First-principles data

With hybrid DFT (HSE06), we obtain for H(i)–Zr(La) in A-La2O3 (lowest formation energy configuration for each q) (remark: not checked against measurements) a thermodynamic transition level ε(+2/0) relative to the valence band maximum at a hydrostatic volumetric strain of -1.5% of 3.354 eV, a thermodynamic transition level ε(+2/0) relative to the valence band maximum at a hydrostatic volumetric strain of +1.5% of 3.358 eV, a Fermi level above EV at which the stable charge state changes between +2 and 0, with -2% biaxial strain in the (001) plane of 3.298 eV, a Fermi level above EV at which the stable charge state changes between +2 and 0, with +2% biaxial strain in the (001) plane of 3.293 eV, a (+2/0) charge transition level above the VBM at -1% strain under uniaxial stress along [100], most favorable defect orientation of 3.324 eV and a (+2/0) charge transition level above the VBM at +1% strain under uniaxial stress along [100], most favorable defect orientation of 3.349 eV.